DFT results

Within r2SCAN+rVV10, a nanosheet of Sb6STe8 (Cm, no. 8) (1 layer thick) is found to have a computed band gap Eg of 0.9 eV.
Cr3W3B8 (P-1) was studied in BEEF-vdW, where its computed band gap Eg equals 0.0 eV.